SmFe2C2 [I4/mmm, no. 139], +3% biaxial strain parallel to (100)
functional: MACE-MPA-0 (machine-learned potential)
total energy per atom referenced to zero strain: 20.71 meV/atom
average in-plane normal stress (+ tensile, − compressive): 8.943 GPa

C3H5NTe2 [P-1]
functional: TASK
calculated smallest valence-to-conduction band gap at the same k-point: 2.608 eV

MnFeCo3Ni3 [Cccm, no. 66], +1% biaxial strain parallel to (001)
functional: HSE06
DOS near E_F (about ±0.4 eV): 0.258 states/eV per atom
spin polarisation near the Fermi level: -16.94 %
largest on-site spin moment: 3.846 μB

Cs2KMoCl6 [Fm-3m, no. 225]
functional: PBEsol
net magnetization: 0.30 μB/atom